DFT results

compound  system  method  remark  result
the gas-phase ion-pair formation e⁻ + Ge(NMe2)3 → Ge(NMe2)2⁺ + NMe2⁻ + e⁻  -  B2GP-PLYP-D3(BJ)//ωB97X-D3(BJ)  not checked against measurements  thermochemical threshold at 0 K 7.94 eV
freestanding Hf0.5Zr0.5O2 membrane with (100) faces and 6 cation layers, derived from the polar oIII polymorph (Pca2_1)  P ∥ c, alternating Hf/Zr planes, 2 NH3(ads)/26 Å² on each face  r²SCAN on r²SCAN+rVV10 geometries  not checked against measurements  surface energy (mean of both faces, relative to the crystal and free NH3 at 0 K) 0.55 J/m2; relative energy (references: bulk monoclinic P21/c and free NH3, 0 K) 200.7 meV per cation; relative energy of the parent bulk polymorph, referenced to bulk monoclinic P21/c 54.6 meV per cation; E_ads per NH3 on the clean slab (negative if exothermic) -0.836 eV
NH2 adsorbed on amorphous HfO2 with 6.7 F per nm²  coverage 0.84 per nm², intact  r²SCAN+rVV10  not checked against measurements; one small patch, and a learned potential made the glass; the surface is metastable, as it has a lower form; a bond of the surface opens  ΔE_ads (negative means binding) -1.36 eV
Cu_i in amorphous TiSi2O6  +2 charge state, Fermi level at the middle of the gap, averaged over supercells using the most stable site in each  PBEsol on r²SCAN geometries  not checked against measurements; a learned potential made the glass  insertion energy relative to bulk Cu 1.85 eV; E_sol (ref. free Cu atom) -2.23 eV
3C-SiC (F-43m) with In on 3.12% of the C sites (1.5×10²¹ cm⁻³)  periodic array of neutral dopants, at the undoped r2SCAN lattice, no spin-orbit coupling  HSE06 on r²SCAN geometries  not checked against measurements  In character at the bottom of the conduction band 4.7 %; Ec(minority spin) − Ec(majority spin) 0.014 eV
the gas-phase dissociative electron attachment e⁻ + GaO → Ga⁻ + O  -  r²SCAN-D4//ωB97X-D3(BJ)  not checked against measurements; an atom's spin-orbit lowering may be too small  thermochemical threshold at 0 K 3.94 eV
CrB-type strontium monogermanide  r2SCAN-optimized geometry with lattice parameters c < a < b  LAK + Boltzmann transport with a constant mean free path  not checked against measurements  transverse ordinary magnetoresistance Δρ/ρ0 (three-axis mean, B × mean free path = 100 T·nm) 1.2 %; transverse ordinary magnetoresistance Δρ/ρ0 (three-axis mean, B × mean free path = 1000 T·nm) 61 %; longitudinal orbital magnetoresistance Δρ/ρ at Bℓ = 100 T nm, averaged over three axes 0.26 %; longitudinal orbital magnetoresistance Δρ/ρ at Bℓ = 1000 T nm, averaged over three axes 5.6 %
4H-SiC(0001) with a single fluorine atom chemisorbed on each first-layer Si atom  etch step (*C)3SiF + H(g) → Si-H-C, with the radical bridging the two atoms whose bond has parted (H• breaking the Si-C back bond, from the C side), cell area 0.98 nm²  r²SCAN+rVV10  on the hexagonally stacked one of this polytype's two terraces  C–H distance of the newly created bond at the product geometry 1.22 Å
anatase TiO2 with 2 Mg for Ti and 4 Ta for Ti in 12 formula units  lowest arrangement found, stress-free, space group P-1, the ideal anatase cell's axes a ≤ b  PBEsol  the same calculation in r2SCAN+rVV10 missed its lab check  frequency of the soft mode polarized along a 117 1/cm; soft-mode frequency along the b axis 98 1/cm; wavenumber of the soft transverse optical phonon polarised along c 318 1/cm; Δε_soft/ε_ion along a 0.17; soft-mode fraction of the ionic dielectric constant along b 0.14; relative contribution of the soft mode to the lattice dielectric constant along c 0.13
H-covered AlN(0001)-2×2 with N adatoms  neutral In atom on Al's site, cell area 1.00 nm²  r²SCAN+rVV10  this method missed its lab check  segregation energy from the fifth atomic layer to the top atomic layer (a covered site) (negative if favourable) -0.68 eV; segregation energy from the fifth atomic layer to the top atomic layer (a site that bears an adatom) (negative if favourable) -1.05 eV; segregation energy from the fifth atomic layer to the third atomic layer (negative if favourable) -1.08 eV
InGaZnO4 (amorphous, quench rate = 3 K/ps)  O atom (bonded to 1 In, 1 Ga and 2 Zn at 1.92 to 2.13 Å), quenched structure 7, no defects  LAK on r²SCAN geometries  such values missed their lab check; a learned potential made the glass  electric quadrupole coupling constant C_Q of the O-17 nucleus -2.10 MHz
Si(111), with one H on each top Si atom  reaction Si-H* + MgCp2 → Si-Mg(C5H5)* + CpH (ligand exchange on a hydrogen-ended surface), 1.15 nm² cell  HSE06-D3(BJ)//r²SCAN+rVV10 with a ωB97M-V cluster correction  not checked against measurements  intrinsic activation energy (adsorbed state to transition state) 1.85 eV; TS energy relative to isolated reactants 1.40 eV; back-reaction barrier from the surface-bound products 1.28 eV; effective activation barrier E_eff (maximum height of any state above any preceding state, desorption included) 1.85 eV
gaseous CH3NHCHCH2  N2 bath gas at 100 Pa, reactant at 10 Pa  unimolecular rate theory on r²SCAN-D4//PBE0-D3(BJ)  the same calculation in ωB97M-V missed its lab check on main-group rates; faster routes may be missing  decadic logarithm of the maximum total rate coefficient for single-step unimolecular decomposition in s⁻¹ at 100 °C -18.9; decadic logarithm of the maximum total rate coefficient for single-step unimolecular decomposition in s⁻¹ at 200 °C -11.1; decadic logarithm of the maximum total rate coefficient for single-step unimolecular decomposition in s⁻¹ at 300 °C -6.2; decadic logarithm of the maximum total rate coefficient for single-step unimolecular decomposition in s⁻¹ at 400 °C -2.8; lower-limit temperature for total one-step unimolecular decomposition at 0.01 s⁻¹ 435 °C
gaseous TaCl3(OtBu)⁺  singlet, cation of: (tert-butoxo)trichlorotantalum  ωB97X-D3(BJ)  -  charge on the Ta atom from Hirshfeld population analysis (HPA) 0.81 e; Hirshfeld charge on each Cl atom 0.00 e; OtBu Hirshfeld charge 0.20 e
In-Ga-Zn oxide (amorphous, 5:1:6 metal atomic ratio)  O atom (neighbours Zn at 1.90 Å (which has 4 O), In at 2.04 Å (6 O), Zn at 2.12 Å (4 O), In at 2.24 Å (6 O)), quenched, defect-free, sample ID 4, 1 eV broadening applied, energy calibrant: measured ZnO peak  r²SCAN with a full core hole  not checked against measurements; a learned potential made the glass  O K-edge absorption cross section at the 1st of 2 peaks 0.97 Mb; cross section at the 2nd of 2 maxima in the O K-edge NEXAFS 0.80 Mb
In-Ga-Zn oxide (amorphous, 3:1:2 metal atomic ratio)  O atom (bonded to 2 In, 1 Ga and 1 Zn; 3.84 Å from the defect) at an O vacancy (charge 0; the missing O was bonded to 1 In and 3 Zn; nearest metals In at 1.7 Å, Zn at 2.0 Å, Zn at 2.3 Å, Zn at 2.5 Å and Zn at 3.4 Å)  r2SCAN  such values missed their lab check; a learned potential made the glass; it may ionize in a larger cell  electric quadrupole coupling constant C_Q of the O-17 nucleus 3.10 MHz; asymmetry parameter η of the electric field gradient tensor 0.29